1. Cs2TcBr6 (#225): r²SCAN (remark: doubtful: the average over energy may be far from the value at the Fermi level itself, and can even change the other way) electronic density of states near the Fermi level (within about 0.2 eV) 1.527 states/eV per atom
2. Cu6Zn (#148), (11-20)-oriented surface, 10.1 Å thin film: LDA electronic density of states near the Fermi level (within about 0.2 eV) 0.306 states/eV per atom
3. HfTa4Ir5 (#123): HSE electronic density of states near the Fermi level (within about 0.2 eV) 0.600 states/eV per atom
4. Pd2PtGe2 (#36), (010)-oriented surface, 20.4 Å thin film: HSE electronic density of states near the Fermi level (within about 0.2 eV) 0.215 states/eV per atom
5. Ni8Sb (#139), (001)-oriented surface, 3.6 Å thin film: PBEsol+SOC electronic density of states near the Fermi level (within about 0.2 eV) 1.725 states/eV per atom, highest spin moment of any atom 0.561 μ_B, max. abs. orbital moment on a single atom 0.054 μ_B
6. Zr4InSiC2 (#187): r²SCAN electronic density of states near the Fermi level (within about 0.2 eV) 0.359 states/eV per atom
7. ScAgCuIn (F-43m), (110) surface, 11.5 Å film: AM05 electronic density of states near the Fermi level (within about 0.2 eV) 0.554 states/eV per atom
8. Ba3Au4Cu2 (#12), (010)-oriented surface, 6.9 Å thin film: optB88-vdW electronic density of states near the Fermi level (within about 0.2 eV) 0.352 states/eV per atom
9. Ni2MnGa (#139): LDA electronic density of states near the Fermi level (within about 0.2 eV) 0.626 states/eV per atom, average Fermi velocity 3.168 10⁵ m/s, spin polarization around the Fermi energy -19.60 %, highest spin moment of any atom 3.051 μ_B; vs experiment: Ni2MnGa (phase not stated): ordered moment 2.8 μB (for Mn, 100 K, polarised neutron diffraction)
10. SrMgAg, (100) film, film thickness ~9 Å, plane indexed on the ordered lattice: HSE electronic density of states near the Fermi level (within about 0.2 eV) 0.463 states/eV per atom
11. Fe5Ir (#123), (101)-oriented surface, 10.7 Å thin film: HSE electronic density of states near the Fermi level (within about 0.2 eV) 0.360 states/eV per atom, spin polarization around the Fermi energy -29.02 %, highest spin moment of any atom 3.400 μ_B
12. YCuBC (P4/nmm), (100) surface, 3.5 Å film: r2SCAN+rVV10 (remark: doubtful) electronic density of states near the Fermi level (within about 0.2 eV) 0.383 states/eV per atom